formula & system & method & remark & result \\
\hline
isolated neutral C–Se diatomic system & head-on approach along the lowest potential curve found, at the stated c.m. energy & scalar-relativistic MP2 & not checked against measurements & distance of closest approach (at 1000 eV) 0.3759 Å; distance of closest approach (at 3000 eV) 0.2298 Å \\
isolated neutral In–Xe diatomic system & head-on approach along the lowest potential curve found, at the stated c.m. energy & scalar-relativistic PBE0 & not checked against measurements & distance of closest approach (at 1000 eV) 0.738 Å; distance of closest approach (at 3000 eV) 0.531 Å \\
isolated neutral Sc–Tl diatomic system & head-on approach along the lowest potential curve found, at the stated c.m. energy & scalar-relativistic Hartree-Fock & not checked against measurements; lacks spin-orbit coupling, which matters here & distance of closest approach (at 1 eV) 2.425 Å; distance of closest approach (at 3 eV) 2.154 Å; distance of closest approach (at 10 eV) 1.817 Å; distance of closest approach (at 30 eV) 1.493 Å; distance of closest approach (at 100 eV) 1.159 Å \\
isolated neutral N–W diatomic system & head-on approach along the lowest potential curve found, at the stated c.m. energy & scalar-relativistic MP2 & not checked against measurements; less sure, as one determinant describes the pair poorly & distance of closest approach (at 300 eV) 0.659 Å \\
an isolated pair of neutral Rb and Au atoms & lowest electronic state found, head-on collision, by centre-of-mass energy & scalar-relativistic LDA & not checked against measurements & distance of closest approach (at 1 eV) 1.982 Å; distance of closest approach (at 3 eV) 1.884 Å; distance of closest approach (at 10 eV) 1.693 Å; distance of closest approach (at 30 eV) 1.464 Å; distance of closest approach (at 100 eV) 1.194 Å; distance of closest approach (at 300 eV) 0.955 Å \\
isolated neutral P–Ge diatomic system & head-on approach along the lowest potential curve found, at the stated c.m. energy & scalar-relativistic ωB97M-V & not checked against measurements & distance of closest approach (at 1 eV) 1.616 Å; distance of closest approach (at 3 eV) 1.550 Å; distance of closest approach (at 10 eV) 1.408 Å; distance of closest approach (at 30 eV) 1.204 Å; distance of closest approach (at 100 eV) 0.928 Å; distance of closest approach (at 300 eV) 0.702 Å \\
isolated neutral In–Bi diatomic system & head-on approach along the lowest potential curve found, at the stated c.m. energy & scalar-relativistic r2SCAN & not checked against measurements & distance of closest approach (at 300 eV) 1.039 Å; distance of closest approach (at 1000 eV) 0.778 Å; distance of closest approach (at 3000 eV) 0.571 Å \\
isolated neutral Ar–Cd diatomic system & head-on approach along the lowest potential curve found, at the stated c.m. energy & scalar-relativistic LDA & not checked against measurements & distance of closest approach (at 1000 eV) 0.582 Å; distance of closest approach (at 3000 eV) 0.3942 Å \\
isolated neutral Ca–In diatomic system & head-on approach along the lowest potential curve found, at the stated c.m. energy & scalar-relativistic Hartree-Fock & not checked against measurements & distance of closest approach (at 1000 eV) 0.601 Å; distance of closest approach (at 3000 eV) 0.4087 Å \\
isolated neutral Sr–Nb diatomic system & head-on approach along the lowest potential curve found, at the stated c.m. energy & scalar-relativistic MP2 & not checked against measurements & distance of closest approach (at 3000 eV) 0.4641 Å \\
isolated neutral P–Sb diatomic system & head-on approach along the lowest potential curve found, at the stated c.m. energy & scalar-relativistic CCSD(T) & not checked against measurements & distance of closest approach (at 1 eV) 1.766 Å; distance of closest approach (at 3 eV) 1.702 Å; distance of closest approach (at 10 eV) 1.559 Å; distance of closest approach (at 30 eV) 1.348 Å; distance of closest approach (at 100 eV) 1.055 Å; distance of closest approach (at 300 eV) 0.806 Å \\
isolated neutral F–Au diatomic system & head-on approach along the lowest potential curve found, at the stated c.m. energy & scalar-relativistic r2SCAN & not checked against measurements & distance of closest approach (at 1000 eV) 0.511 Å; distance of closest approach (at 3000 eV) 0.3476 Å \\
isolated neutral Al–As diatomic system & head-on approach along the lowest potential curve found, at the stated c.m. energy & scalar-relativistic Hartree-Fock & not checked against measurements & distance of closest approach (at 1 eV) 1.914 Å; distance of closest approach (at 3 eV) 1.770 Å; distance of closest approach (at 10 eV) 1.514 Å; distance of closest approach (at 30 eV) 1.230 Å; distance of closest approach (at 100 eV) 0.919 Å; distance of closest approach (at 300 eV) 0.695 Å \\
isolated neutral Li–B diatomic system & head-on approach along the lowest potential curve found, at the stated c.m. energy & scalar-relativistic ωB97M-V & not checked against measurements & distance of closest approach (at 1000 eV) 0.121 Å; distance of closest approach (at 3000 eV) 0.0539 Å \\
isolated neutral Ar–Re diatomic system & head-on approach along the lowest potential curve found, at the stated c.m. energy & scalar-relativistic PBE0 & not checked against measurements & distance of closest approach (at 300 eV) 0.839 Å; distance of closest approach (at 1000 eV) 0.602 Å; distance of closest approach (at 3000 eV) 0.4258 Å \\
isolated neutral N–Mg diatomic system & head-on approach along the lowest potential curve found, at the stated c.m. energy & scalar-relativistic Hartree-Fock & not checked against measurements & distance of closest approach (at 1000 eV) 0.289 Å; distance of closest approach (at 3000 eV) 0.1603 Å \\